Calculations on orthorhombic Hf2ZrGa3 (Cmmm, orthorhombic) ((001) in-plane biaxial strain of +2.25%) with optB88-vdW yield a N(E) within ~0.2 eV of EF of 0.737 states/eV per atom, a total energy per atom referenced to zero strain of 10.48 meV per atom and a mean in-plane stress (negative in compression) of 3.801 GPa. With r2SCAN+rVV10, we obtain for tetragonal Sc2FeAuC (P4/mmm, tetragonal) (at a pressure of 4 GPa) a N(E) within ~0.2 eV of EF of 0.592 states/eV per atom. With r2SCAN+SOC, we obtain for rhombohedral BaPdCdGa (R3m, rhombohedral) ([0001] axis strained by +2%, remaining dimensions unchanged) a N(E) within ~0.2 eV of EF of 0.575 states/eV per atom, an average band velocity magnitude at EF of 5.139 10⁵ m/s, a total energy per atom referenced to zero strain of 1.741 meV per atom and an applied uniaxial stress (σ > 0 for tension) of 1.077 GPa. Calculations on rhombohedral In3Al2N3Sb2 (R3m, rhombohedral) with r2SCAN+D3(BJ)-ATM+SOC yield a N(E) within ~0.2 eV of EF of 0.168 states/eV per atom. Calculations on Y3AsS2 (P-3m1) (on the lattice of Sc3AsS2) with LDA yield a N(E) within ~0.2 eV of EF of 0.306 states/eV per atom. Calculations on trigonal NbTi2RuN4 (P3m1, trigonal) (in the NbMo2RuN4 lattice) with SOGGA yield a N(E) within ~0.2 eV of EF of 0.703 states/eV per atom. Calculations on trigonal ReNiPdSe6 (P312, trigonal) (in the MnNiPdSe6 lattice) with r2SCAN yield a N(E) within ~0.2 eV of EF of 0.783 states/eV per atom. With HSE06, we obtain for hexagonal LuCuSi (P6_3mc, hexagonal) (ε_biax = +3% in the (0001) plane, all other strains zero) a N(E) within ~0.2 eV of EF of 0.105 states/eV per atom, a total energy per atom referenced to zero strain of 25.44 meV per atom and a mean in-plane stress (negative in compression) of 7.215 GPa. With r2SCAN, we obtain for Y3InN (Pm-3m) (+2.25% biaxial strain in the (001) plane) a N(E) within ~0.2 eV of EF of 0.420 states/eV per atom, a polarization-averaged intraband plasma energy of 3.062 eV, an unscreened plasma energy in the basal plane of 3.102 eV, a ħω_p,c of 2.980 eV, a direction-averaged ρλ of 23.41 10⁻¹⁶ Ω m² and a ρ0λ within the basal plane of 22.80 10⁻¹⁶ Ω m². Calculations on tetragonal Au4Cu2Ga (I4/mmm, tetragonal) with r2SCAN yield a N(E) within ~0.2 eV of EF of 0.278 states/eV per atom. Calculations on tetragonal Ti3Cu2Zn (P4/mmm, tetragonal) with r2SCAN+SOC yield a N(E) within ~0.2 eV of EF of 0.616 states/eV per atom, a maximum local spin moment of 0.678 μB and a maximum absolute site-resolved orbital moment m_orb of 0.005 μB. With r2SCAN+D3(BJ)-ATM, we obtain for TiSi2-type TiGe2 ((100) in-plane biaxial strain of +2%) a N(E) within ~0.2 eV of EF of 0.362 states/eV per atom, a total energy per atom referenced to zero strain of 11.61 meV per atom and a mean in-plane stress (negative in compression) of 5.588 GPa. Calculations on Zr2AuAg (P4/mmm) with HISS yield a N(E) within ~0.2 eV of EF of 0.884 states/eV per atom and an average band velocity magnitude at EF of 5.374 10⁵ m/s. Calculations on tetragonal Hf2NbCN2 (I4/mmm, tetragonal) with LDA yield a N(E) within ~0.2 eV of EF of 0.284 states/eV per atom. With r2SCAN, we obtain for tetragonal VMnGa (I4mm, tetragonal) a N(E) within ~0.2 eV of EF of 0.960 states/eV per atom and an average band velocity magnitude at EF of 2.388 10⁵ m/s. With vdW-DF3-opt2, we obtain for Sr2ZrNbO6 (Pm) (on the lattice of Sr2ZrTiO6) a N(E) within ~0.2 eV of EF of 0.326 states/eV per atom. With TPSS, we obtain for trigonal PdAuIn2 (P-3m1, trigonal) ((0001) in-plane biaxial strain of -1.5%) a N(E) within ~0.2 eV of EF of 0.453 states/eV per atom and an average band velocity magnitude at EF of 8.774 10⁵ m/s. With SCAN, we obtain for orthorhombic Pt2AgZn (Pmmm, orthorhombic) a N(E) within ~0.2 eV of EF of 0.332 states/eV per atom and an average band velocity magnitude at EF of 8.323 10⁵ m/s. With N12, we obtain for tetragonal Cu4MnSe4 (I-42m, tetragonal) (at a pressure of 8 GPa) a N(E) within ~0.2 eV of EF of 0.330 states/eV per atom, a spin polarization ratio near the Fermi energy of 99.92 % and a maximum local spin moment of 2.883 μB. With PBEsol, we obtain for hexagonal Re3SnGe2 (P6/mmm, hexagonal) (in the Mn3SnGe2 lattice) a N(E) within ~0.2 eV of EF of 0.759 states/eV per atom. With PBEsol, we obtain for tetragonal MgHf2Au3 (P4/mmm, tetragonal) (at a pressure of 10 GPa) a N(E) within ~0.2 eV of EF of 0.686 states/eV per atom. With r2SCAN-L, we obtain for A15 Ta3Sn (-1.5% uniaxial deformation along [111]) a N(E) within ~0.2 eV of EF of 1.115 states/eV per atom. With MS-B86bl, we obtain for BaSrMg4In2Ga2 (Amm2) a N(E) within ~0.2 eV of EF of 0.513 states/eV per atom. With TM, we obtain for tetragonal LaNiCuSi2 (I-4m2, tetragonal) a N(E) within ~0.2 eV of EF of 0.430 states/eV per atom.